First-principles data

Calculations on InAlP2 [P-4m2] (at 2 GPa) with r2SCAN yield a calculated E_g of 1.9 eV. When Al0.5In0.5P (alloy, F-43m) is measured, the smallest direct gap is 2.61 eV (film, 6e+17 carriers per cm³, p-type cladding layer in laser structure, photoreflectance). With r2SCAN, we obtain for HgIn2PbI3Cl [P-1] (P1 order with 47% unlike pairs) a calculated E_g of 1.2 eV. Calculations on C₄H₂₀B₄Cl₂N₂O₆ [P1̄, triclinic] (at 0.5 GPa) with HSEsol yield a calculated E_g of 5.3 eV. Calculations on In₄NSb₃ [R3m, rhombohedral] (at 6 GPa) with HSE06 yield a calculated E_g of 0.0 eV. With r2SCAN0, we obtain for SbGaO₂Se [P4mm, tetragonal] (-0.75% equibiaxial strain in (001)) a calculated E_g of 2.6 eV. Calculations on a sheet of Ge2SeTe with r2SCAN (remark: doubtful: it relaxed to a cell whose proportions differ from the given one's by over 8%) yield a calculated E_g of 1.1 eV. With r2SCAN, we obtain for the magnesium cadmium mercury selenide MgCd₂Hg₂Se₅ [C2/m, monoclinic] a calculated E_g of 0.0 eV. With revTPSS, we obtain for MgTi2C [R-3m] a calculated E_g of 0.0 eV. With MN12-SX, we obtain for the magnesium cadmium telluride MgCd₂Te₃ [Cc, monoclinic] a calculated E_g of 2.1 eV. With LAK, we obtain for the tantalum molybdenum carbide TaMoC₂ [P6̄m2, hexagonal] a calculated E_g of 0.0 eV. Calculations on NbHfBaNaO₆ [F4̄3m, cubic] with r2SCAN yield a calculated E_g of 2.9 eV. Calculations on intermetallic NiPtCu₁₂ [P1̄, triclinic] with PBEsol yield a calculated E_g of 0.0 eV.